{"formula": "AuSn", "sg": "P6/mmm", "xc": "MACE-MPA-0 (machine-learned potential)", "remark": "doubtful: it relaxed to a cell whose proportions differ from the given one's by over 8%", "lowest zone-center optical phonon frequency (negative if imaginary) [cm^-1]": -30.98}
{"formula": "rocksalt tantalum carbide", "sg": "Fm3̄m, No. 225", "case": "uniaxial strain ε = +3% along [111]", "xc": "DFT-HSE06", "lowest zone-center optical phonon frequency (negative if imaginary) [cm^-1]": 537.4}
{"formula": "tetragonal Rb₂TaSCl₅", "sg": "I4mm, No. 107", "xc": "rev-vdW-DF2", "lowest zone-center optical phonon frequency (negative if imaginary) [cm^-1]": 32.87}
{"formula": "tetragonal VIr₂Zn", "sg": "P4/mmm, No. 123", "case": "under biaxial strain of +2% in the (001) plane", "xc": "DFT-PBEsol", "lowest zone-center optical phonon frequency (negative if imaginary) [cm^-1]": 88.24}
{"formula": "Ir6Zn3ZrAl2", "sg": "Immm", "xc": "DFT-r2SCAN", "lowest zone-center optical phonon frequency (negative if imaginary) [cm^-1]": 86.81}
{"formula": "rutile iridium oxide", "case": "[100], [001] shear strain component = +2.25%", "xc": "DFT-r2SCAN", "lowest zone-center optical phonon frequency (negative if imaginary) [cm^-1]": 179.0}
{"formula": "cubic TiNbF₆", "sg": "Fm3̄m, No. 225", "xc": "DFT-PBEsol", "lowest zone-center optical phonon frequency (negative if imaginary) [cm^-1]": 28.11}
{"formula": "tetragonal Cs₂NiBr₅", "sg": "I4mm, No. 107", "xc": "SevenNet-l3i5 (machine-learned potential)", "lowest zone-center optical phonon frequency (negative if imaginary) [cm^-1]": 27.95}
{"formula": "trigonal NaHf₂N₃", "sg": "P3̄m1, No. 164", "case": "under biaxial strain of +1% in the (0001) plane, other dimensions fixed", "xc": "vdW-DF3-opt2", "lowest zone-center optical phonon frequency (negative if imaginary) [cm^-1]": 66.15}
{"formula": "tetragonal magnesium indium telluride", "sg": "P4̄2m, No. 111", "xc": "DFT-PBEsol", "lowest zone-center optical phonon frequency (negative if imaginary) [cm^-1]": 40.29}
{"formula": "tetragonal ordered Hg₀.₂Zn₀.₈S₀.₂Se₀.₈", "sg": "I4̄m2, No. 119", "xc": "Stillinger-Weber (force field)", "lowest zone-center optical phonon frequency (negative if imaginary) [cm^-1]": 47.46}
{"formula": "rhombohedral Sn₂BiSbTe₅", "sg": "R3m, No. 160", "xc": "rVV10", "lowest zone-center optical phonon frequency (negative if imaginary) [cm^-1]": 22.34}
{"formula": "orthorhombic BaMg₂O₃", "sg": "Immm, No. 71", "xc": "DFT-r2SCAN", "lowest zone-center optical phonon frequency (negative if imaginary) [cm^-1]": 112.0, "mean phonon thermal conductivity κ_ph at a temperature of 300 K [W/m-K]": 10.19, "direction-averaged lattice contribution to the thermal conductivity at 300 K with every element isotopically pure [W/m-K]": 10.41}
{"formula": "Ta2Li", "sg": "P21/m", "case": "at 20 GPa", "xc": "DFT-HSE06", "lowest zone-center optical phonon frequency (negative if imaginary) [cm^-1]": 65.87}
{"formula": "TiPd2In", "sg": "Fm-3m", "xc": "DFT-HSE06", "lowest zone-center optical phonon frequency (negative if imaginary) [cm^-1]": 76.45}
{"formula": "BeZnGe2Bi4", "sg": "I-4", "xc": "DFT-r2SCAN", "remark": "metallic, and in good metals electrons carry most of the heat; the lattice part leaves out scattering by electrons, so may be too high", "lowest zone-center optical phonon frequency (negative if imaginary) [cm^-1]": 41.37, "mean phonon thermal conductivity κ_ph at a temperature of 300 K [W/m-K]": 12.61, "basal-plane (⊥ c) lattice thermal conductivity at T = 300 K [W/m-K]": 13.01, "κ_ph ∥ c at 300 K [W/m-K]": 11.82, "direction-averaged lattice contribution to the thermal conductivity at 300 K with every element isotopically pure [W/m-K]": 12.78}
{"formula": "monoclinic NbNi₄Ga", "sg": "C2/m, No. 12", "case": "under biaxial strain of +1% in the (010) plane", "xc": "DFT-PBEsol", "lowest zone-center optical phonon frequency (negative if imaginary) [cm^-1]": 112.1}
{"formula": "cubic ZrRuRhGa", "sg": "F4̄3m, No. 216", "case": "[110], [001] shear strain component = +3.38%", "xc": "DFT-r2SCAN", "lowest zone-center optical phonon frequency (negative if imaginary) [cm^-1]": 166.5}
{"formula": "monoclinic ordered Cu₂CdSi₀.₅Ge₀.₅S₄", "sg": "Pm, No. 6", "xc": "SevenNet-l3i5 (machine-learned potential)", "lowest zone-center optical phonon frequency (negative if imaginary) [cm^-1]": 47.78}
{"formula": "monoclinic CaZrHf₂O₇", "sg": "C2, No. 5", "case": "under biaxial strain of -1% in the (001) plane", "xc": "DFT-HSE06", "lowest zone-center optical phonon frequency (negative if imaginary) [cm^-1]": 47.03}
{"formula": "tetragonal MgZn₂O₃", "sg": "I4̄m2, No. 119", "xc": "DFT-PBEsol", "lowest zone-center optical phonon frequency (negative if imaginary) [cm^-1]": 115.6, "mean phonon thermal conductivity κ_ph at a temperature of 300 K [W/m-K]": 30.99, "basal-plane (⊥ c) lattice thermal conductivity at T = 300 K [W/m-K]": 33.85, "direction-averaged lattice contribution to the thermal conductivity at 300 K with every element isotopically pure [W/m-K]": 33.47}
{"formula": "Mg3CdTeS3", "sg": "R3m", "xc": "DFT-r2SCAN", "lowest zone-center optical phonon frequency (negative if imaginary) [cm^-1]": 64.79, "direction-averaged optical dielectric constant": 4.548, "zero-frequency electronic refractive index (directional average)": 2.133, "Δn (n_e − n_o)": 0.025}
{"formula": "hexagonal Ba₂AgAuP₂", "sg": "P6̄m2, No. 187", "xc": "DFT-PBEsol", "lowest zone-center optical phonon frequency (negative if imaginary) [cm^-1]": 63.29}
{"formula": "TaV3CN", "sg": "Imm2", "xc": "DFT-PBEsol", "lowest zone-center optical phonon frequency (negative if imaginary) [cm^-1]": 138.0}
{"formula": "orthorhombic Au₂ZnSiS₄", "sg": "Pmn2₁, No. 31", "case": "under biaxial strain of -3.6% in the (001) plane, other dimensions fixed", "xc": "DFT-HSE06", "lowest zone-center optical phonon frequency (negative if imaginary) [cm^-1]": -37.28}
{"formula": "tetragonal B₇NP₆", "sg": "I4̄m2, No. 119", "xc": "DFT-PBEsol", "lowest zone-center optical phonon frequency (negative if imaginary) [cm^-1]": 104.0}
{"formula": "C54 titanium digermanide", "sg": "Fddd, No. 70", "case": "uniaxial strain ε = -1% along [001]", "xc": "DFT-r2SCAN", "lowest zone-center optical phonon frequency (negative if imaginary) [cm^-1]": 96.34}
{"formula": "monoclinic ordered LaYP₀.₅Sb₀.₅Bi", "sg": "P2/m, No. 10", "xc": "DFT-r2SCAN", "lowest zone-center optical phonon frequency (negative if imaginary) [cm^-1]": 55.79}
{"formula": "tetragonal SrScGa", "sg": "P4/nmm, No. 129", "xc": "PET-OMAD-S (machine-learned potential)", "lowest zone-center optical phonon frequency (negative if imaginary) [cm^-1]": 81.93}
{"formula": "hexagonal BaPdO₃", "sg": "P6₃mc, No. 186", "case": "uniaxial strain ε = -2.4% along [112̄0]", "xc": "DFT-r2SCAN", "lowest zone-center optical phonon frequency (negative if imaginary) [cm^-1]": 74.31, "direction-averaged optical dielectric constant": 5.362, "zero-frequency electronic refractive index (directional average)": 2.316}
{"formula": "tetragonal Nb₂Pt₃", "sg": "I4/mmm, No. 139", "xc": "DFT-PBEsol", "lowest zone-center optical phonon frequency (negative if imaginary) [cm^-1]": 73.96}
{"formula": "rhombohedral ordered Ge₀.₂Sn₀.₈S", "sg": "R3̄m, No. 166", "xc": "DFT-r2SCAN", "lowest zone-center optical phonon frequency (negative if imaginary) [cm^-1]": -105.9}